Computed values

CsCa4P2As in P4/mmm | r2SCAN+D3(BJ) | mh* (harmonic average over directions): 0.545 m0
SnCaAu₂S₃Te in Cm, #8 | DFT (r2SCAN) (remark: doubtful) | mh* (harmonic average over directions): 0.605 m0
Cu2Ga2SO3 in Cm | DFT (r2SCAN) (remark: doubtful) | mh* (harmonic average over directions): 0.784 m0
LiAsSe₂ in R3m, #160 | TASK | mh* (harmonic average over directions): 0.487 m0
TiHfN₂O in I4mm, #107 | DFT (PBEsol) (remark: doubtful) | mh* (harmonic average over directions): 0.534 m0
LaSbO₃ in R3m, #160 | AM05 (remark: doubtful) | mh* (harmonic average over directions): 1.436 m0
TlMgLiF₄ in I4mm, #107 | optB88-vdW | mh* (harmonic average over directions): 1.234 m0
Rb₂PoCl₆ in Fm-3m, #225 | PBEsol+SOC | mh* (harmonic average over directions): 2.040 m0 | Hill-averaged shear modulus GH: 6.13 GPa | Hill Young's modulus EH: 15.73 GPa | elastic stiffness coefficient c11: 18.63 GPa | elastic stiffness coefficient c12: 8.72 GPa
B₇P₃As₂Sb₂ in R3m, #160 | DFT (r2SCAN) | mh* (harmonic average over directions): 0.332 m0
NbGaBaO₅ in C2/c, #15 | vdW-DF-cx | mh* (harmonic average over directions): 2.730 m0
VMg₅O₆ in C2/m, #12 | r2SCAN+rVV10 (remark: doubtful) | mh* (harmonic average over directions): 5.413 m0
MgCa₂S₃ in P-3m1, #164 | DFT (LDA) | mh* (harmonic average over directions): 0.485 m0
CaSb₂SnO₆ in R3, #146 | HLE16 (remark: doubtful) | mh* (harmonic average over directions): 6.009 m0
KN₃ in R-3m, #166 | WC | mh* (harmonic average over directions): 2.140 m0 | Hill-averaged shear modulus GH: 4.52 GPa | Hill Young's modulus EH: 12.52 GPa | elastic stiffness coefficient c11: 21.90 GPa | elastic stiffness coefficient c12: 10.68 GPa
AuYBa₂O₆ in Fm-3m, #225 | DFT (LDA) (remark: doubtful) | mh* (harmonic average over directions): 2.487 m0
B₂NP in Pmc2₁, #26 | r2SCAN+D3(BJ) | mh* (harmonic average over directions): 0.297 m0